Si with 2 Na and 1 H added and 1 host atom(s) removed (charge state −1, configuration 498312) / r²SCAN / relative energy (starting structure = 0) -1.23 eV